| Crystal | System | Method | Remark | Electric quadrupole coupling constant C_Q of the O-17 nucleus [MHz] | Asymmetry parameter η of the electric field gradient tensor |
|---|---|---|---|---|---|
| low-density a-InGaZnO4 (ρ = 5.53 g/cm³) | O atom (bonded to 1 In and 2 Zn; 3.53 Å from the defect) at an O vacancy (charge 0; the missing O was bonded to 1 Ga and 3 Zn; nearest metals Zn at 1.7 Å, Ga at 1.8 Å, Zn at 2.2 Å, Zn at 3.3 Å and Zn at 3.5 Å) | r²SCAN | such values missed their lab check; a learned potential made the glass | 3.66 | 0.43 |